Computed values

r²SCAN+rVV10 shifted to the HSE06 gap gives Cs2SnI4 (I4/mmm) a refractive index at long wavelengths of 2.38, an electronic permittivity of 5.65, a refractive index at 589 nm of 2.41, a birefringence at long wavelengths of 0.463, a birefringence at 589 nm of 0.335 and an onset of direct absorption at 1 per μm of 1.17 eV.
r²SCAN shifted to the HSE06 gap predicts that Na$_2$SnTeO$_6$ (No. 14) has a refractive index at long wavelengths of 1.90, an electronic permittivity of 3.63, a refractive index at 589 nm of 1.96, a birefringence at long wavelengths of 0.001, a birefringence at 589 nm of 0.001 and a Abbe number of 23.
r²SCAN+rVV10 shifted to the HSE06 gap gives ordered Ba$_{0.5}$Ca$_{0.5}$As (No. 187) a refractive index at long wavelengths of 2.74, an electronic permittivity of 7.53, a refractive index at 589 nm of 3.39, a birefringence at long wavelengths of 0.590, a birefringence at 589 nm of 1.641 and an onset of direct absorption at 1 per μm of 1.53 eV.
r²SCAN+rVV10 shifted to the HSE06 gap predicts that Hg$_2$CdSeS$_2$ (No. 36) has a refractive index at long wavelengths of 2.78, an electronic permittivity of 7.70, a refractive index at 589 nm of 2.73, a birefringence at long wavelengths of 0.012, a birefringence at 589 nm of 0.022 and an onset of direct absorption at 1 per μm of 0.87 eV.
r²SCAN shifted to the HSE06 gap predicts that Na₃MnH₈ (I4̄2m, no. 121) has a refractive index at long wavelengths of 1.81, an electronic permittivity of 3.28, a refractive index at 589 nm of 1.85, a birefringence at long wavelengths of 0.016, a birefringence at 589 nm of 0.012 and a Abbe number of 31.
r²SCAN+rVV10 shifted to the HSE06 gap predicts that In$_8$Te$_{12}$S$_3$ (No. 15) has a refractive index at long wavelengths of 3.33, an electronic permittivity of 11.1, a refractive index at 589 nm of 3.67, a birefringence at long wavelengths of 0.096, a birefringence at 589 nm of 2.061 and an onset of direct absorption at 1 per μm of 1.65 eV.
r²SCAN shifted to the HSE06 gap predicts that Na4CrO5 (I4) has a refractive index at long wavelengths of 2.06, an electronic permittivity of 4.24, a refractive index at 589 nm of 2.23, a birefringence at long wavelengths of 0.294, a birefringence at 589 nm of 0.418 and an onset of direct absorption at 1 per μm of 2.63 eV.
r²SCAN+U shifted to the HSE06 gap predicts that alpha-NaMnO2 (C2/m) has a refractive index at long wavelengths of 1.95, an electronic permittivity of 3.81, a refractive index at 589 nm of 2.01, a birefringence at long wavelengths of 0.378, a birefringence at 589 nm of 0.423 and a Abbe number of 24.
r²SCAN shifted to the HSE06 gap predicts that YHPo (No. 187) has a refractive index at long wavelengths of 3.17, an electronic permittivity of 10.1, a refractive index at 589 nm of 3.72, a birefringence at long wavelengths of 0.221, a birefringence at 589 nm of 0.244 and an onset of direct absorption at 1 per μm of 2.19 eV.
r²SCAN shifted to the HSE06 gap gives Na$_3$Mg$_2$NpS$_6$ (No. 12) a refractive index at long wavelengths of 2.29, an electronic permittivity of 5.22, a refractive index at 589 nm of 2.48, a birefringence at long wavelengths of 0.164, a birefringence at 589 nm of 0.253 and an onset of direct absorption at 1 per μm of 2.46 eV.
r²SCAN+rVV10 shifted to the HSE06 gap predicts that C$_{13}$H$_{12}$Br$_2$N$_4$OZn (No. 2) has a refractive index at long wavelengths of 1.95, an electronic permittivity of 3.79, a refractive index at 589 nm of 2.20, a birefringence at long wavelengths of 0.636, a birefringence at 589 nm of 1.150 and an onset of direct absorption at 1 per μm of 2.51 eV.
r²SCAN+rVV10 shifted to the HSE06 gap gives Fr$_2$KGdI$_6$ (No. 225) a refractive index at long wavelengths of 1.80, an electronic permittivity of 3.23, a refractive index at 589 nm of 1.84, a Abbe number of 26, an onset of direct absorption at 1 per μm of 4.19 eV and a theoretical onset above band gap of 0.07 eV.